HfIr2 in Fd-3m, #227 by DFT-LDA => volume per atom 16.0 Å3/atom
Co2IrAl in Immm, #71 by DFT (PBEsol) => volume per atom 12.1 Å3/atom
Ba2TaIrO6 in P4/mmm, #123 by MACE-MPA-0 (machine-learned potential) => volume per atom 14.1 Å3/atom
Li2NbSbO6 in R3 by SevenNet-0 (machine-learned potential) => volume per atom 11.8 Å3/atom